Computed values

At the HSE06@PBE level, Y2Ga2AlInN6 [P1] (-0.75% uniaxial strain along [001]) shows a computed band gap of 3.55 eV.

According to PET-OMat-S (machine-learned potential), GePbCSn [P4̄m2] has an elastic constant C44 of 32.28 GPa.

Experimentally, MgTiO3 (geikielite, R-3) has a band gap of 3.7 eV. At the hybrid DFT (HSE06) level, MgTiO3 [Pm-3m] shows a computed smallest direct gap of 3.724 eV.

According to DFT (LDA), AlZn₂Si [Fm3̄m] (at p = 12 GPa) has a volume of 13.5 Å³/atom.